PBEsol gives Ga₂Li₂Sr (I4/mmm) (+3% (001) biaxial strain, out-of-plane dimension fixed) (remark: doubtful) a shortest distance from Ga to its first shell of neighbours of 2.423 Å. PBEsol predicts that Al₂Ga₂GeO₈ (C2/m) has a shortest distance from Ga to its first shell of neighbours of 1.818 Å and a longest distance from Ga to its first shell of neighbours of 1.878 Å.